Computed values

When a (100)-oriented film of CdCoOS (~11 Å thick, indexed on the ordered crystal's axes, outermost Cd replaced by Zn) is calculated with DFT-PBEsol (remark: doubtful: the cells may differ in a second way, such as a distortion that only some of them made, so their differences needn't come from the stated change), the magnetic moment is 0.5 μ_B/atom.